Relaxed structures from a DFT study of an O vacancy near the interface of SiO2 on Si3N4 (model 2)

They can include metastable forms and reference structures, such as a clean host or a free molecule. Learned potentials proposed many of the starting structures, and made any amorphous part.

A periodic cell (H17N81O71Si94, charge -1, net moment 1 μB), relaxed in HSE06:
263
Lattice="11.3 0 0 0 11.3 0 -0.2279 0.9257 25.4412" pbc="T T T"
Si 1.511 0.666 0.138
O 9.852 2.139 0.09
O 3.105 3.39 0.128
O 10.488 9.272 0.103
H 6.3 5.011 0.38
N 7.229 5.164 0.75
H 2.426 9.177 0.673
O 10.668 6.543 0.82
Si 8.707 1.29 0.896
N 2.083 5.813 0.861
H 7.614 8.98 0.916
O 2.907 0.935 0.961
N 0.324 0.16 1.236
H 2.611 6.625 1.157
N 6.966 8.271 1.211
N 7.337 2.342 1.347
Si 0.229 9.71 1.282
Si 3.09 2.47 1.471
N 9.58 4.224 1.549
N 1.829 9.102 1.486
Si 7.303 6.61 1.655
Si 7.88 3.947 1.791
H 5.659 0.436 1.903
N 1.567 2.993 2.21
Si 1.718 4.804 2.207
Si 10.181 5.735 2.166
Si 6.006 1.781 2.397
N 9.212 0.84 2.498
N 4.486 2.727 2.478
N 5.84 6.649 2.504
Si 5.863 8.337 2.532
N 8.724 6.499 2.739
Si 10.798 0.193 2.766
N 10.797 9.772 2.814
N 4.309 8.9 2.917
N 0.358 5.54 3.033
Si 2.672 9.306 2.999
H 5.352 6.015 3.102
H 10.147 9.127 3.229
H 2.639 0.37 3.275
N 7.489 4.251 3.482
N 2.749 4.876 3.571
N 2.81 10.845 3.817
Si 1.098 2.448 3.887
Si 3.787 3.515 3.929
Si 8.455 1.229 4.002
N 6.789 1.737 3.964
N 0.269 0.94 4.104
N 6.461 8.919 4.087
Si 8.168 5.664 4.166
N 1.951 8.274 4.171
H 1.002 8.6 4.342
Si 1.206 5.071 4.486
N 2.656 2.402 4.585
Si 4.803 8.787 4.6
Si 6.711 3.332 4.721
N 0.335 3.63 4.896
N 9.175 2.437 5.048
N 5.05 3.758 5.054
N 9.568 5.458 5.192
N 7.016 6.418 5.203
N 4.245 7.199 5.176
N 8.844 11.26 5.175
Si 7.311 8.12 5.321
Si 3.336 11.133 5.449
Si 2.584 7.414 5.491
N 8.992 8.237 5.519
Si 10.063 3.833 5.619
Si 0.41 0.271 5.777
N 1.749 5.913 5.799
N 4.238 9.772 5.849
N 11.196 9.902 5.916
Si 9.453 9.843 5.955
Si 5.534 6.695 6.132
N 4.271 1.103 6.181
Si 2.839 2.025 6.237
N 1.966 0.501 6.332
Si 9.204 1.258 6.291
N 7.356 3.799 6.262
Si 9.561 6.78 6.38
N 6.238 8.219 6.684
Si 4.857 3.85 6.814
N 10.762 1.163 6.916
N 2.061 8.03 7.042
N 3.184 3.468 7.148
N 11.014 7.212 7.149
Si 0.517 8.804 7.135
Si 5.319 9.566 7.218
N 5.463 5.452 7.286
Si 1.268 6.458 7.329
N 10.151 3.805 7.412
Si 7.208 5.17 7.363
N 8.803 10.045 7.523
N 6.139 11.048 7.457
N 8.194 1.438 7.635
N 8.578 6.169 7.647
Si 5.029 1.049 7.699
Si 7.296 2.848 7.734
N 5.627 2.636 7.803
Si 10.821 2.376 8.141
Si 7.686 11.161 8.12
H 9.205 9.452 8.237
N 1.111 2.663 8.623
Si 2.361 3.793 8.611
Si 9.273 4.833 8.585
N 0.122 9.518 8.602
H -0.023 10.516 8.596
N 7.701 4.142 8.744
N 1.839 5.485 8.656
N 4.636 9.333 8.723
H 4.204 8.428 8.96
N 4.256 0.763 9.233
H 7.69 11.012 9.543
N 10.351 1.93 9.823
Si 4.511 10.501 9.941
N 10.108 5.231 10.016
N 3.211 3.405 10.111
Si 2.238 6.389 10.069
N 3.732 7.257 10.074
Si 0.717 2.171 10.243
Si 0.057 8.818 10.158
H 4.586 6.803 10.37
N 1.392 7.825 10.396
Si 3.567 1.739 10.477
H 7.126 8.431 10.521
N 9.8 8.107 10.564
N 1.938 1.123 10.729
N 3.1 10.057 10.924
Si 9.665 6.509 11.059
Si 2.913 8.386 11.123
N 5.787 10.664 11.114
N 7.839 1.572 11.231
N 0.261 10.169 11.156
N 0.719 3.509 11.278
Si 8.314 8.666 11.337
Si 9.489 2.008 11.38
N 8.642 10.347 11.389
H 7.228 2.349 11.463
Si 2.322 3.95 11.533
Si 10.701 4.494 11.535
Si 1.743 10.967 11.544
N 2.279 5.602 11.58
O 8.086 6.329 11.556
Si 7.301 11.333 11.709
N 4.42 1.542 11.994
Si 10.171 10.654 11.997
N 9.478 3.52 12.197
N 10.738 6.035 12.347
N 10.469 1.004 12.39
Si 5.103 11.346 12.535
O 4.617 5.314 12.571
N 3.226 7.856 12.707
O 2.737 3.315 12.934
Si 3.271 6.165 12.867
N 8.226 8.266 13.038
O 6.982 3.878 13.186
Si 7.774 6.596 13.204
N 1.599 11.283 13.282
N 6.638 11.381 13.341
Si 4.167 2.645 13.402
H 3.598 8.503 13.384
O 4.084 10.506 13.454
Si 8.548 3.92 13.589
N 10.329 10.177 13.639
Si 5.617 4.684 13.777
O 6.356 6.296 13.84
Si -0.02 11.605 13.795
N 8.854 5.536 14.097
Si 10.381 6.298 14.057
Si 9.199 9.068 14.222
Si 2.978 11.388 14.268
O 2.778 5.776 14.363
O 3.648 1.541 14.538
O 10.106 7.787 14.711
O 8.89 2.852 14.786
O 0.244 5.697 15.006
Si 6.942 11.013 14.991
O 8.182 9.939 15.195
O 0.064 0.908 15.268
Si 1.753 5.569 15.567
O 5.638 10.345 15.709
O 2.917 10.657 15.712
O 7.186 1.115 15.815
Si 8.316 2.219 16.162
O 1.825 4.081 16.205
Si 4.258 10.189 16.515
O 2.148 6.666 16.701
Si 10.968 0.866 16.835
O 4.003 8.64 16.881
O 9.428 1.326 16.958
O 7.83 3.491 17.083
O 3.037 2.05 17.339
Si 1.771 3.036 17.419
O 9.006 5.961 17.416
O 0.479 2.079 17.502
O 10.667 8.079 17.546
O 0.05 10.702 17.468
Si 2.951 7.691 17.653
Si 7.895 4.872 17.939
O 4.344 11.083 17.863
O 6.411 5.552 18.075
Si 0.243 9.27 18.237
Si 10.096 6.765 18.315
O 1.792 8.69 18.321
Si 3.765 1.151 18.451
O 3.959 6.805 18.625
O 1.775 3.85 18.813
O 0.074 5.865 18.776
O 4.957 2.07 19.042
Si 5.251 5.955 19.156
O 8.479 4.561 19.419
O 2.73 0.816 19.675
Si 0.824 4.775 19.717
O 9.393 7.306 19.683
O 10.854 9.478 19.721
O 4.677 4.582 19.812
O 8.764 2.12 20.116
Si 4.939 3.079 20.301
Si 9.311 3.646 20.439
O 10.915 3.868 20.352
O 5.995 6.742 20.378
Si 9.87 8.529 20.621
O 1.87 5.441 20.766
O 6.426 11.773 20.788
Si 7.465 1.704 20.993
O 6.411 2.962 20.99
Si 2.942 1.154 21.244
O 3.731 2.595 21.303
O 8.527 9.194 21.252
O 10.774 7.978 21.85
O 8.877 4.013 21.945
O 3.973 11.358 21.874
O 1.524 1.107 22.039
Si 5.9 6.514 21.984
Si 2.652 6.043 22.07
Si 5.56 11.337 22.124
O 4.275 6.265 22.209
O 2.096 7.555 22.172
O 8.149 1.333 22.424
O 6.102 9.872 22.401
Si 7.519 9.118 22.535
O 6.621 5.216 22.594
O 1.112 9.929 22.572
O 6.867 7.635 22.704
Si 0.807 8.359 22.674
Si 0.789 11.408 23.108
Si 7.903 4.439 23.164
O 2.139 5.063 23.251
O 10.479 11.551 23.362
O 5.867 0.95 23.452
O 8.383 9.827 23.743
Si 7.328 1.585 23.798
O 7.23 3.18 23.944
O 8.882 5.19 24.208
O 0.576 7.982 24.212
Si 9.351 10.969 24.431
O 1.037 2.843 24.557
Si 1.559 4.388 24.59
O 1.499 11.63 24.559
N 0.143 5.265 25.071
N 8.243 12.209 25.11
Si 9.854 4.668 25.42
Si 0.419 6.944 25.409

A periodic cell (H17N81O71Si94, charge -2), relaxed in HSE06:
263
Lattice="11.3 0 0 0 11.3 0 -0.2279 0.9257 25.4412" pbc="T T T"
Si 1.511 0.662 0.135
O 9.844 2.131 0.091
O 3.096 3.382 0.142
O 10.486 9.27 0.106
H 6.292 5.008 0.387
H 2.43 9.207 0.676
N 7.222 5.16 0.755
O 10.658 6.537 0.816
O 2.911 0.927 0.942
Si 8.697 1.286 0.898
N 2.075 5.812 0.852
H 7.621 8.975 0.915
N 0.323 0.158 1.235
H 2.59 6.631 1.153
N 6.967 8.271 1.208
Si 0.232 9.709 1.283
N 7.33 2.338 1.351
Si 3.087 2.451 1.484
N 9.574 4.218 1.549
N 1.833 9.102 1.486
Si 7.297 6.609 1.658
Si 7.874 3.943 1.796
H 5.66 0.429 1.915
N 1.564 2.987 2.212
Si 1.718 4.799 2.2
Si 10.177 5.729 2.164
Si 6.001 1.775 2.408
N 9.206 0.839 2.5
N 4.485 2.722 2.483
N 5.827 6.658 2.495
Si 5.869 8.347 2.534
N 8.722 6.496 2.737
Si 10.79 0.194 2.762
N 10.8 9.773 2.814
N 4.321 8.924 2.934
N 0.357 5.537 3.025
Si 2.679 9.299 3.005
H 5.351 6.033 3.115
H 10.161 9.127 3.245
N 7.491 4.25 3.485
H 2.11 0.215 3.559
N 2.749 4.875 3.561
N 2.808 10.84 3.816
Si 1.1 2.459 3.89
Si 3.788 3.515 3.934
Si 8.455 1.228 4.01
N 6.791 1.737 3.971
N 0.29 0.933 4.095
N 1.956 8.211 4.132
N 6.48 8.919 4.083
Si 8.175 5.661 4.17
H 0.997 8.511 4.292
Si 1.206 5.07 4.484
N 2.651 2.418 4.597
Si 4.825 8.78 4.611
Si 6.712 3.335 4.729
N 0.326 3.634 4.886
N 9.185 2.433 5.044
N 5.052 3.763 5.057
N 9.577 5.462 5.189
N 7.023 6.42 5.192
N 4.262 7.19 5.168
N 8.857 11.258 5.175
Si 7.326 8.117 5.318
Si 3.353 11.129 5.444
Si 2.596 7.391 5.476
N 9.006 8.238 5.523
Si 10.062 3.836 5.626
Si 0.413 0.269 5.792
N 1.762 5.894 5.801
N 4.259 9.773 5.842
N 11.207 9.9 5.908
Si 9.465 9.843 5.966
Si 5.548 6.689 6.132
N 4.281 1.102 6.174
Si 2.849 2.023 6.244
N 1.977 0.495 6.318
Si 9.216 1.258 6.295
N 7.371 3.804 6.261
Si 9.576 6.78 6.388
N 6.248 8.217 6.673
Si 4.859 3.847 6.824
N 10.774 1.172 6.917
N 2.083 8.021 7.019
N 11.036 7.209 7.144
Si 0.543 8.798 7.122
N 3.193 3.459 7.159
Si 5.334 9.566 7.22
N 5.477 5.449 7.286
Si 1.294 6.449 7.338
N 10.156 3.81 7.408
Si 7.221 5.167 7.377
N 6.156 11.048 7.434
N 8.825 10.056 7.534
N 8.203 1.442 7.628
N 8.589 6.17 7.648
Si 5.036 1.043 7.7
Si 7.308 2.849 7.736
N 5.642 2.631 7.793
Si 7.692 11.167 8.12
Si 10.826 2.388 8.154
H 9.278 9.512 8.259
N 1.112 2.667 8.632
Si 2.376 3.779 8.636
Si 9.29 4.837 8.599
N 0.17 9.52 8.585
H 0.108 10.527 8.601
N 7.715 4.141 8.746
N 1.874 5.48 8.658
N 4.659 9.324 8.719
H 4.254 8.408 8.976
N 4.263 0.75 9.219
H 7.676 11.05 9.542
N 10.337 1.965 9.822
Si 4.528 10.494 9.942
N 10.14 5.234 10.013
N 3.224 3.38 10.119
Si 2.28 6.372 10.085
N 3.772 7.25 10.079
Si 0.096 8.811 10.143
Si 0.709 2.175 10.266
H 4.611 6.793 10.414
N 1.422 7.808 10.387
H 7.183 8.469 10.448
Si 3.568 1.709 10.494
N 9.841 8.111 10.498
N 1.924 1.102 10.7
N 3.113 10.041 10.909
Si 9.704 6.528 11.045
Si 2.937 8.372 11.133
N 0.274 10.162 11.136
N 5.81 10.636 11.102
N 7.826 1.592 11.269
N 0.737 3.518 11.293
Si 8.367 8.699 11.271
N 8.675 10.389 11.323
Si 9.475 2.044 11.393
H 7.211 2.355 11.543
O 8.119 6.377 11.502
Si 1.757 10.953 11.531
Si 2.36 3.925 11.571
Si 10.719 4.504 11.555
N 2.343 5.581 11.584
Si 7.309 11.329 11.71
N 4.387 1.466 11.989
Si 10.191 10.69 11.963
N 9.468 3.556 12.205
N 10.514 1.042 12.35
N 10.765 6.056 12.348
Si 5.098 11.312 12.525
N 3.216 7.855 12.719
O 4.625 5.32 12.774
O 2.768 3.262 12.945
Si 3.279 6.159 12.917
N 8.316 8.319 12.962
Si 7.782 6.672 13.145
O 6.946 4.074 13.181
N 1.597 11.234 13.259
N 6.642 11.339 13.332
H 3.645 8.501 13.364
Si 4.231 2.608 13.499
O 4.098 10.457 13.456
Si 8.49 3.999 13.577
N 10.313 10.243 13.617
O 6.359 6.579 13.774
Si 0.002 11.633 13.769
Si 5.672 4.913 14.104
N 8.842 5.611 14.072
Si 10.372 6.336 14.06
Si 9.219 9.103 14.19
Si 2.964 11.32 14.261
O 2.639 5.816 14.364
O 3.541 1.473 14.575
O 10.142 7.841 14.694
O 8.834 2.905 14.767
Si 6.938 10.993 14.982
O 0.16 5.7 15.078
O 0.1 0.93 15.248
O 8.185 9.927 15.186
Si 1.685 5.572 15.595
O 5.641 10.318 15.716
O 2.898 10.54 15.689
O 7.178 1.098 15.802
Si 8.288 2.227 16.126
O 1.765 4.08 16.226
Si 4.253 10.149 16.501
O 2.111 6.652 16.742
Si 10.96 0.865 16.802
O 9.425 1.332 16.899
O 4.022 8.608 16.93
O 7.824 3.461 17.113
O 3.024 2.058 17.352
Si 1.746 3.026 17.425
O 8.987 5.949 17.415
O 0.025 10.691 17.438
O 0.468 2.052 17.524
O 10.654 8.066 17.544
Si 2.936 7.676 17.669
O 4.321 11.074 17.837
Si 7.87 4.858 17.927
O 6.397 5.546 18.099
Si 0.228 9.268 18.216
Si 10.075 6.755 18.307
O 1.777 8.694 18.326
Si 3.756 1.138 18.436
O 3.924 6.787 18.665
O 1.751 3.833 18.829
O 0.048 5.859 18.794
O 4.95 2.046 19.049
Si 5.23 5.942 19.161
O 8.463 4.56 19.419
O 2.729 0.792 19.672
Si 0.804 4.765 19.723
O 9.368 7.309 19.674
O 10.834 9.483 19.704
O 4.663 4.568 19.83
O 8.75 2.112 20.119
Si 4.926 3.063 20.299
Si 9.291 3.644 20.433
O 10.896 3.861 20.367
O 5.976 6.733 20.387
Si 9.856 8.531 20.603
O 1.85 5.428 20.779
O 6.421 11.756 20.795
Si 7.454 1.694 20.994
O 6.395 2.945 21
Si 2.935 1.136 21.236
O 3.72 2.577 21.306
O 8.518 9.195 21.252
O 10.762 7.977 21.831
O 8.855 4.005 21.945
O 3.964 11.344 21.881
O 1.516 1.093 22.034
Si 5.887 6.506 21.988
Si 2.641 6.035 22.071
Si 5.551 11.326 22.129
O 4.262 6.262 22.223
O 2.084 7.548 22.172
O 8.139 1.323 22.428
O 6.094 9.863 22.416
Si 7.513 9.11 22.536
O 6.602 5.209 22.61
O 1.101 9.919 22.574
O 6.864 7.625 22.706
Si 0.791 8.349 22.663
Si 0.781 11.4 23.105
Si 7.889 4.431 23.166
O 2.136 5.061 23.263
O 10.47 11.546 23.362
O 5.857 0.941 23.458
O 8.38 9.818 23.746
Si 7.319 1.576 23.801
O 7.221 3.17 23.95
O 8.872 5.18 24.209
O 0.55 7.967 24.199
Si 9.345 10.962 24.433
O 1.03 2.838 24.554
Si 1.556 4.382 24.598
O 1.489 11.622 24.556
N 0.134 5.255 25.074
N 8.236 12.202 25.114
Si 9.845 4.66 25.421
Si 0.408 6.936 25.403

A periodic cell (H17N81O72Si94), relaxed in r2SCAN:
264
Lattice="11.3 0 0 0 11.3 0 -0.2279 0.9257 25.4412" pbc="T T T"
Si 1.536 0.634 0.144
O 9.874 2.112 0.105
O 3.126 3.364 0.129
O 10.496 9.235 0.129
H 6.335 4.997 0.386
H 2.444 9.15 0.678
N 7.261 5.149 0.77
O 10.693 6.527 0.821
Si 8.725 1.265 0.909
N 2.115 5.805 0.858
H 7.662 8.981 0.924
O 2.93 0.91 0.977
N 0.346 0.135 1.247
H 2.63 6.629 1.151
N 7.01 8.272 1.217
Si 0.246 9.682 1.298
N 7.36 2.326 1.373
Si 3.119 2.451 1.478
N 1.854 9.082 1.5
N 9.61 4.205 1.567
Si 7.34 6.606 1.659
Si 7.907 3.93 1.814
H 5.689 0.412 1.944
N 1.6 2.985 2.224
Si 1.761 4.802 2.209
Si 10.212 5.724 2.171
Si 6.031 1.765 2.424
N 9.235 0.823 2.518
N 4.513 2.716 2.499
N 5.883 6.652 2.52
Si 5.907 8.339 2.537
Si 10.825 0.175 2.774
N 8.761 6.496 2.753
N 10.826 9.75 2.84
N 4.347 8.895 2.926
N 0.394 5.54 3.038
Si 2.709 9.3 3.002
H 5.382 6.013 3.106
H 10.142 9.118 3.228
H 2.621 0.361 3.297
N 7.52 4.247 3.517
N 2.791 4.875 3.581
N 2.849 10.842 3.83
Si 1.136 2.44 3.894
Si 8.481 1.223 4.019
N 6.815 1.732 4
Si 3.829 3.514 3.951
N 0.304 0.933 4.109
N 6.505 8.922 4.104
Si 8.198 5.669 4.18
N 1.996 8.25 4.171
H 1.021 8.518 4.292
Si 1.238 5.063 4.482
N 2.696 2.4 4.613
Si 4.846 8.785 4.6
Si 6.748 3.329 4.763
N 0.371 3.623 4.906
N 9.202 2.442 5.073
N 5.083 3.754 5.1
N 9.602 5.46 5.215
N 7.053 6.423 5.233
N 4.297 7.194 5.201
N 8.869 11.257 5.201
Si 7.343 8.128 5.346
Si 2.634 7.393 5.486
N 9.029 8.233 5.529
Si 3.382 11.136 5.461
Si 10.107 3.837 5.635
Si 0.448 0.271 5.773
N 1.778 5.902 5.799
N 4.293 9.779 5.846
N 11.232 9.901 5.901
Si 9.486 9.836 5.96
N 4.315 1.095 6.248
Si 5.581 6.695 6.173
N 2.001 0.493 6.348
Si 9.229 1.258 6.307
Si 2.88 2.017 6.26
N 7.381 3.793 6.327
Si 9.596 6.786 6.389
N 6.281 8.23 6.733
N 10.792 1.151 6.927
Si 4.907 3.847 6.866
N 2.114 8.015 7.05
Si 0.583 8.819 7.102
N 3.225 3.451 7.193
N 11.047 7.241 7.173
Si 5.335 9.576 7.237
N 5.507 5.458 7.345
Si 1.289 6.453 7.311
N 10.21 3.824 7.436
Si 7.262 5.171 7.428
N 8.832 10.007 7.537
N 6.155 11.036 7.587
N 8.232 1.417 7.669
N 8.629 6.192 7.678
Si 5.051 1.056 7.783
Si 7.351 2.843 7.803
N 5.671 2.639 7.894
Si 10.837 2.365 8.149
H 8.975 9.226 8.169
Si 7.739 11.136 8.176
H 0.044 10.606 8.465
Si 2.372 3.761 8.628
Si 9.363 4.894 8.629
N 1.847 5.454 8.636
N 0.296 9.629 8.559
N 1.119 2.64 8.674
H 3.82 8.618 8.732
N 4.486 9.382 8.676
N 7.805 4.144 8.808
N 4.226 0.79 9.321
H 7.8 10.936 9.589
N 10.333 1.884 9.827
N 10.302 5.319 10.023
Si 2.177 6.344 10.04
N 3.515 7.367 10.047
Si 4.413 10.485 9.961
H 4.471 7.048 10.142
Si -0.058 8.984 10.058
N 3.182 3.417 10.175
Si 0.677 2.161 10.282
N 1.032 7.63 10.445
H 7.106 8.446 10.391
Si 3.55 1.764 10.559
N 9.82 8.106 10.561
N 1.919 1.156 10.833
Si 10.717 6.749 10.916
N 2.938 10.025 10.906
N 7.781 1.415 11.209
Si 2.767 8.39 11.187
N 0.168 10.207 11.165
N 5.66 10.624 11.162
N 0.628 3.478 11.346
Si 9.414 1.911 11.355
H 7.137 2.186 11.36
Si 8.196 8.262 11.374
Si 2.219 3.938 11.55
Si 10.58 4.476 11.547
N 8.537 10.114 11.46
N 2.229 5.594 11.565
O 7.772 6.519 11.615
Si 1.641 10.981 11.581
Si 7.256 11.159 11.727
N 4.398 1.598 12.136
N 9.374 3.464 12.112
Si 10.027 10.536 12.053
N 10.315 0.914 12.437
N 10.829 5.986 12.429
O 4.583 5.416 12.5
Si 5.073 11.338 12.607
N 3.065 7.848 12.751
O 6.94 3.925 12.935
Si 3.172 6.156 12.88
O 2.658 3.384 12.987
N 8.133 8.228 13.186
Si 7.722 6.572 13.255
N 1.494 11.215 13.312
H 3.392 8.5 13.449
N 6.602 11.307 13.382
Si 3.9 2.529 13.533
Si 8.478 3.869 13.505
Si 5.679 4.771 13.502
O 3.992 10.503 13.46
N 10.291 10.075 13.69
Si 11.167 11.543 13.82
N 8.833 5.455 14.048
O 6.342 6.142 14.082
Si 10.352 6.242 14.117
O 4.889 3.58 14.296
Si 9.143 9.006 14.315
Si 2.843 11.27 14.325
O 2.744 5.738 14.377
O 3.412 1.465 14.639
O 8.691 2.769 14.692
O 10.068 7.712 14.788
Si 6.896 10.952 15.043
O 0.2 5.612 15.076
O 0.01 0.887 15.272
O 8.165 9.925 15.298
Si 1.723 5.502 15.608
O 5.568 10.268 15.704
O 2.838 10.51 15.745
O 7.077 1.068 15.865
Si 8.219 2.184 16.141
O 1.85 3.998 16.192
Si 4.212 10.098 16.549
O 2.129 6.596 16.732
Si 10.907 0.846 16.845
O 9.365 1.321 16.918
O 3.992 8.544 16.907
O 7.776 3.489 17.034
O 2.988 1.952 17.354
Si 1.749 2.972 17.434
O 8.98 5.933 17.411
O 0.419 2.063 17.511
O 10.639 8.05 17.547
O -0.002 10.68 17.472
Si 2.917 7.629 17.699
Si 7.863 4.846 17.937
O 4.303 11.01 17.879
O 6.375 5.525 18.066
Si 0.208 9.245 18.246
Si 10.078 6.729 18.317
O 1.763 8.658 18.325
Si 3.737 1.084 18.481
O 3.917 6.753 18.681
O 1.777 3.812 18.809
O 0.066 5.824 18.751
O 4.932 2.018 19.047
Si 5.235 5.913 19.182
O 8.45 4.506 19.407
O 2.708 0.757 19.708
Si 0.815 4.739 19.71
O 9.383 7.257 19.696
O 10.829 9.447 19.731
O 4.668 4.533 19.824
O 8.754 2.069 20.117
Si 4.931 3.03 20.313
O 10.902 3.828 20.331
Si 9.296 3.602 20.435
O 6.012 6.697 20.385
Si 9.853 8.488 20.638
O 1.861 5.411 20.755
O 6.407 11.725 20.809
Si 7.457 1.652 21.005
O 6.408 2.918 20.993
Si 2.928 1.116 21.276
O 3.721 2.557 21.318
O 8.513 9.159 21.266
O 8.876 3.978 21.944
O 10.767 7.937 21.861
O 3.956 11.319 21.913
Si 5.906 6.472 21.997
O 1.507 1.095 22.062
Si 2.652 6.013 22.059
O 4.277 6.229 22.2
O 2.097 7.528 22.157
Si 5.547 11.296 22.157
O 8.147 1.289 22.438
O 6.091 9.831 22.439
O 6.618 5.168 22.607
Si 7.514 9.08 22.561
O 1.107 9.907 22.555
O 6.874 7.589 22.725
Si 0.81 8.334 22.667
Si 0.785 11.378 23.122
Si 7.913 4.404 23.176
O 2.146 5.03 23.242
O 10.476 11.521 23.386
O 5.863 0.92 23.478
Si 7.332 1.548 23.817
O 8.387 9.785 23.768
O 7.247 3.145 23.965
O 8.896 5.16 24.217
O 0.599 7.973 24.215
Si 9.354 10.93 24.455
O 1.056 2.81 24.562
Si 1.577 4.357 24.587
O 1.511 11.589 24.571
N 0.165 5.242 25.076
N 8.249 12.177 25.135
Si 9.876 4.644 25.429
Si 0.445 6.926 25.405
